Calculated properties

| crystal | system | method | remark | E_b to reach the tetragonal phase [meV per formula unit] |
|---|---|---|---|---|
| Al-doped polar orthorhombic Hf0.5Zr0.5O2 (Pca2₁) with Al on 12.5% of cation sites and charge-compensating vacancies on 3.12% of O sites | (111) film at 0% biaxial strain, one quasi-random Hf14Zr14Al4O62 cell, uniform polarization reversal through the tetragonal structure | r2SCAN+rVV10 | not checked against measurements; the polar phase is strongly distorted; a more distorted form of the stress-free polar phase is lower; the tetragonal structure is distorted; the reversed state isn't stable | 4.2 |